{"compound": "monoclinic HfO2", "space_group": "P21/c", "system": "Nb on Hf's site next to interstitial H, charge -1, spin 1/2, about C1 symmetry, nucleus: Hf with 7 O at 2.07 to 2.26 Å, 3.5 Å from the atom with the most spin", "method": "r2SCAN on HSE06 geometries", "remark": "hardly checked against measurements for such a metal; the isotropic part lacks core polarization", "A_iso(¹⁷⁷Hf) [MHz]": 7.36, "¹⁷⁷Hf dipolar HFC A_dip (A∥ = A_iso + 2A_dip) [MHz]": -0.20}
{"compound": "ordered Hf0.5Zr0.5O2", "space_group": "Pc", "system": "C_O-Y_Zr associate, polar orthorhombic phase, Hf and Zr in alternate (001) planes, charge 0, spin 1/2, on the O site with 2 Hf and 1 Zr at a mean 2.11 Å, about C1 symmetry, nucleus: Hf with 6 O at 2.05 to 2.24 Å and 1 C at 2.17 Å, 2.17 Å from the atom with the most spin", "method": "PBEsol on HSE06 geometries", "remark": "this charge is never the stable one; the isotropic part lacks core polarization", "A_iso(¹⁷⁷Hf) [MHz]": -12.1, "¹⁷⁷Hf dipolar HFC A_dip (A∥ = A_iso + 2A_dip) [MHz]": -0.46}
{"compound": "low quartz (silicon dioxide)", "system": "Hf_Si-Hf_Si associate, charge -1, spin 1/2, about C1 symmetry, nucleus: Hf with 4 O at 1.93 to 1.96 Å, part of the defect, 3.04 Å from the atom with the most spin", "method": "PBEsol on HSE06 geometries", "remark": "hardly checked against measurements for such a metal; the orbital term is left out, and may be large; the isotropic part lacks core polarization", "A_iso(¹⁷⁷Hf) [MHz]": 193, "¹⁷⁷Hf dipolar HFC A_dip (A∥ = A_iso + 2A_dip) [MHz]": 14.9}
{"compound": "hafnium orthosilicate (HfSiO4)", "space_group": "I4_1/amd", "system": "Si_Hf-Si_Hf associate, charge -1, spin 1/2, about C1 symmetry, nucleus: Hf with 8 O at 2.06 to 2.31 Å, 3.19 Å from the atom with the most spin", "method": "DD-PBE0 on HSE06 geometries", "remark": "this charge is never the stable one; the isotropic part lacks core polarization", "A_iso(¹⁷⁷Hf) [MHz]": 1.16, "¹⁷⁷Hf dipolar HFC A_dip (A∥ = A_iso + 2A_dip) [MHz]": 0.16}